First-principles data

Compound & Case & Theory & Remark & Electron-impact ionization rate coefficient (Maxwellian electrons, kT = 2 eV) [m³/s] & Electron-impact ionization rate coefficient (Maxwellian electrons, kT = 3 eV) [m³/s] & Electron-impact ionization rate coefficient (Maxwellian electrons, kT = 5 eV) [m³/s] & Electron-impact ionization rate coefficient (Maxwellian electrons, kT = 10 eV) [m³/s] \\
\hline
gaseous IrCl2(NH2) & name: amidodichloroiridium & binary-encounter-Bethe (BEB) theory on G0W0 levels//ωB97X-D3(BJ) & not checked against measurements & 7.3e-16 & 5e-15 & 2.8e-14 & 1.3e-13 \\
gaseous MoCp(NO) & name: (cyclopentadienyl)(nitrosyl)molybdenum & binary-encounter-Bethe (BEB) theory on G0W0 levels//ωB97X-D3(BJ) & not checked against measurements; a ground state's spin is unsure; spin-contaminated & 1.7e-15 & 9e-15 & 4.2e-14 & 1.8e-13 \\
gaseous Zr(MeCp)(OMe) & name: methoxo(methylcyclopentadienyl)zirconium & binary-encounter-Bethe (BEB) theory on G0W0 levels//ωB97X-D3(BJ) & not checked against measurements & 3.1e-15 & 1.4e-14 & 5.7e-14 & 2.2e-13 \\
gaseous ZrCl4(CO) & name: carbonyltetrachlorozirconium & binary-encounter-Bethe (BEB) theory on G0W0 levels//ωB97X-D3(BJ) & not checked against measurements & 3.1e-16 & 3.3e-15 & 2.5e-14 & 1.4e-13 \\